Calculated properties

At the r2SCAN+rVV10 level, tetragonal Sn15Cd8TcMg8As32 (No. 81) shows an elastic shear modulus of 24 GPa and a modulus of elasticity in tension of 64 GPa. According to r2SCAN, rhombohedral Au4Ta4C3 (No. 166) has an elastic shear modulus of 96 GPa and a modulus of elasticity in tension of 250 GPa.